Computed values

Task: estimate the HSE06-D3(BJ)//r2SCAN+rVV10 with a CCSD(T) cluster correction result for the etch step (*Si)GeH2(OH) + HF(g) + H2O(g) → *SiH + GeH2F(OH)(g) + H2O(g) (HF breaking the last Ge-Si back bond, with H2O as the proton's relay) on Si(111), with one H on each top Si atom (1.15 nm² cell) (remark: not checked against measurements; the reference surface relaxed to a lower form).
Answer: co-adsorption energy of both molecules before reaction (negative if bound) -0.84 eV, reaction energy (from the separated reactants to the separated products) -0.15 eV, reaction energy (from the separated reactants to the adsorbed products, before desorption) -0.66 eV and desorption energy of both gaseous products 0.51 eV

Task: estimate the HSE06-D3(BJ)//r2SCAN+rVV10 result for the etch step (*O)3Si(OH) + HF(g) + HF(g) → (*O)3SiF + HF(g) + H2O(g) (HF replacing OH, with a second HF as the proton's relay) on amorphous SiO2 with 1.4 free OH per nm² (at the Si that starts bonded to O at 1.62, O at 1.64, O at 1.64 and O at 1.66 Å, whose 1.62 Å bond breaks, 1.45 nm² cell) (remark: not checked against measurements; one patch of a glass that a learned potential made; one site of one small amorphous model; the surface is metastable, as it has a lower form).
Answer: co-adsorption energy of both molecules before reaction (negative if bound) -1.22 eV

Task: estimate the r2SCAN+rVV10 result for the etch step (*Ge)2GeF2 + HF(g) + HF(g) → (*Ge)GeF3 + *GeH + HF(g) (HF breaking the Ge-Ge back bond, with a second HF as the proton's relay; once the site has reacted with 1 HF) on Ge(111), with one H on each top Ge atom (1.25 nm² cell) (remark: not checked against measurements).
Answer: co-adsorption energy of both molecules before reaction (negative if bound) -1.00 eV, reaction energy (from the separated reactants to the separated products) -0.10 eV, reaction energy (from the separated reactants to the adsorbed products, before desorption) -0.44 eV and desorption energy of the gaseous product 0.35 eV

Task: estimate the r2SCAN+rVV10 result for the etch step (*N)SnF3 + HF(g) + H2O(g) → *NH + H2O(g) + SnF4(g) (HF breaking the last Sn-N back bond, with H2O as the proton's relay; once the site has reacted with 2 HF; Sn in place of the reacting Si atom; the site also has a dative bond to *NH; the site also has a dative bond to *NH2) on β-Si3N4(0001) with 6.0 NH2 and 6.0 NH per nm² (1.50 nm² cell) (remark: not checked against measurements; a proton is already shared or passed in the adsorbed state).
Answer: co-adsorption energy of both molecules before reaction (negative if bound) -1.53 eV